Calculated properties

| compound | space group | case | theory | remark | vacuum work function [eV] |
|---|---|---|---|---|---|
| WCo2Ni | - | (100) film, about 9 Å thick ({110} on the underlying tetragonal axes), with Fe for the outermost Co | HSE | doubtful | 4.6 |
| orthorhombic IrIn2O6 | Pnnm | (001)-oriented surface, 8.7 Å thick layer | GGA-PBEsol | - | 5.0 |
| tetragonal AgSn | I4/m | (110)-oriented surface, 15.0 Å thick layer | mTASK | - | 3.9 |
| tetragonal Zr2Ni2Au | P4/mbm | (100)-oriented surface, 10.4 Å thick layer | vdW-DF-cx | - | 3.2 |
| tetragonal Sc4NbCo5 | P4/mmm | (101)-oriented surface, 12.1 Å thick layer | r²SCAN | - | 3.6 |
| hexagonal Mn6Ge2P | P-62m | (10-10)-oriented surface, 10.9 Å thick layer | HSE | - | 4.3 |
| orthorhombic Hf2N | Pnnm | (001)-oriented surface, 9.6 Å thick layer | optB88-vdW | - | 3.5 |
| monoclinic TaMo3Se8 | Pm | free-standing 2D crystal, 2 monolayers | r²SCAN+rVV10 | - | 5.5 |
| orthorhombic NbMoSi | Pnma | (001)-oriented surface, 16.1 Å thick layer | vdW-DF-cx | - | 4.2 |
| orthorhombic Au4Al | Cmmm | (010)-oriented surface, 9.7 Å thick layer | r²SCAN+SOC | - | 5.0 |
| orthorhombic Ru4Ni | Immm | (001)-oriented surface, 19.6 Å thick layer | HSE | - | 4.4 |
| NiAu2In | - | (100) film, about 8 Å thick ({110} on the underlying tetragonal axes), with Sn for the outermost In | vdW-DF-C09 | - | 4.7 |